First-principles data

amorphous In-Ga oxide (In:Ga = 1:2), In atom (neighbours O at 2.04, 2.07, 2.14, 2.18 and 2.38 Å; nearest metal Ga at 2.91 Å; 3.25 Å from the defect) at an O vacancy (charge +2; the missing O was bonded to 1 In and 2 Ga; nearest metals Ga at 2.1 Å, Ga at 2.4 Å, Ga at 2.8 Å, In at 3.2 Å and Ga at 3.4 Å) | HSE06 on r2SCAN geometries (remark: such values missed their lab check, which had only other elements; a learned potential made the glass; includes a lasting rearrangement of the glass) | QCC C_Q for In-115 450 MHz | EFG tensor asymmetry 0.63